Simulation summary

ZB gallium arsenide, point defect Mo_Ga, charge +1, 2 unpaired electrons / HSE06 (remark: from a small supercell, whose images affect the defect strongly) / Mo–As distance to the 4 nearest As neighbors 2.47 Å / radial force constant k_r between Mo and each of its 4 nearest As neighbours 8.6 eV/Å²